DFT results

1. lithium arsenate (space group P-43n), biaxially strained by -3% in the (001) plane: DFT (PBEsol) onset of strong absorption (10 per μm) 4.833 eV, reflectance at 589 nm 9.126 %, refractive index at 589 nm 1.866, extinction coefficient at 589 nm 0.000, refractive index at 193 nm 2.075, extinction coefficient at 193 nm 0.802
2. ZnGa₂S₂TeSe (space group P1), uniaxially strained by +0.8% along [001]: DFT (r2SCAN) onset of strong absorption (10 per μm) 2.787 eV, reflectance at 589 nm 25.25 %, refractive index at 589 nm 3.020, extinction coefficient at 589 nm 0.036, refractive index at 193 nm 2.187, extinction coefficient at 193 nm 2.149
3. Ge₂Bi₂S₅ (space group P-3m1), biaxially strained by +1.2% in the (0001) plane: hybrid DFT (HSE06) onset of strong absorption (10 per μm) 1.747 eV, reflectance at 589 nm 49.72 %, refractive index at 589 nm 5.542, extinction coefficient at 589 nm 1.137, refractive index at 193 nm 0.787, extinction coefficient at 193 nm 1.922
4. Bi₃O₄At (space group P4/mmm): DFT (PBEsol) onset of strong absorption (10 per μm) 2.426 eV, reflectance at 589 nm 29.31 %, refractive index at 589 nm 3.349, extinction coefficient at 589 nm 0.192, refractive index at 193 nm 2.081, extinction coefficient at 193 nm 1.869
5. BaNbSbO₆ (space group P312): hybrid DFT (HSE06) onset of strong absorption (10 per μm) 5.210 eV, reflectance at 589 nm 10.11 %, refractive index at 589 nm 1.933, extinction coefficient at 589 nm 0.000, refractive index at 193 nm 2.297, extinction coefficient at 193 nm 1.068
6. zinc silicon phosphide (space group Pna2₁), uniaxially strained by +0.75% along [100]: hybrid DFT (HSE06) onset of strong absorption (10 per μm) 3.454 eV, reflectance at 589 nm 26.52 %, refractive index at 589 nm 3.123, extinction coefficient at 589 nm 0.000, refractive index at 193 nm 2.228, extinction coefficient at 193 nm 2.672; vs observed: unstrained ZnSiP2 (I-42d): refractive index = 3.31 (at 600 nm, in the basal plane, 300 K)
7. PTO (space group R-3c): DFT (r2SCAN) onset of strong absorption (10 per μm) 3.055 eV, reflectance at 589 nm 24.92 %, refractive index at 589 nm 2.993, extinction coefficient at 589 nm 0.003, refractive index at 193 nm 2.332, extinction coefficient at 193 nm 1.715; vs observed: PbTiO3 (P4mm): refractive index = 2.668 (ceramic, at 633 nm)
8. LiNbO3-type zinc metagermanate (space group R3c), biaxially strained by -2.4% in the (11-20) plane: DFT (PBEsol) onset of strong absorption (10 per μm) 3.755 eV, reflectance at 589 nm 14.95 %, refractive index at 589 nm 2.261, extinction coefficient at 589 nm 0.010, refractive index at 193 nm 2.312, extinction coefficient at 193 nm 0.680
9. Ca₃Al₃Sn₂VO₁₄ (space group P321): DFT (r2SCAN) onset of strong absorption (10 per μm) 2.579 eV, reflectance at 589 nm 16.18 %, refractive index at 589 nm 2.336, refractive index at 193 nm 1.697, extinction coefficient at 193 nm 0.641
10. K₂CdGeSe₄ (space group I-4): DFT (PBEsol) onset of strong absorption (10 per μm) 2.323 eV, reflectance at 589 nm 25.57 %, refractive index at 589 nm 3.042, extinction coefficient at 589 nm 0.100, refractive index at 193 nm 1.781, extinction coefficient at 193 nm 1.800
11. 8H-silicon carbide: DFT-LDA onset of strong absorption (10 per μm) 4.540 eV, reflectance at 589 nm 22.78 %, refractive index at 589 nm 2.826, extinction coefficient at 589 nm 0.000, refractive index at 193 nm 3.880, extinction coefficient at 193 nm 1.975; vs observed: SiC (6H, P63mc): refractive index = 2.77
12. AgBGeO4 (space group I-4): DFT (PBEsol) onset of strong absorption (10 per μm) 3.811 eV, reflectance at 589 nm 11.66 %, refractive index at 589 nm 2.037, extinction coefficient at 589 nm 0.013, refractive index at 193 nm 2.139, extinction coefficient at 193 nm 0.511